Calculated properties

At the RPBE//r2SCAN+rVV10 level, the reaction CH3(g) + H* → CH4(g) (abstraction by a radical) at a surface N atom on H-covered AlN(000-1) (H on three top atoms in four, 1.00 nm² cell) (remark: not checked against measurements) shows an adsorption energy before reaction (negative if bound) of 0.03 eV, a reaction energy (from the separated reactants to the separated products) of -0.13 eV, a reaction energy (from the separated reactants to the adsorbed products, before desorption) of -0.05 eV and a desorption energy of the gaseous product of -0.07 eV.
At the ωB97M-V//r2SCAN+rVV10 level, the reaction O-H* + SiH3(NiPr2) → O-SiH3* + HNiPr2 (first ligand exchange) on a-Al₂O₃ surface, OH coverage 7.2 nm⁻² (in-plane supercell area 1.11 nm²) (remark: not checked against measurements; one patch of a glass that a learned potential made) shows an adsorption energy before reaction (negative if bound) of -0.96 eV, a reaction energy (from the separated reactants to the separated products) of -0.76 eV, a reaction energy (from the separated reactants to the separated products, at the best site found) of -1.02 eV, a reaction energy (from the separated reactants to the adsorbed products, before desorption) of -1.23 eV and a desorption energy of the gaseous product of 0.47 eV.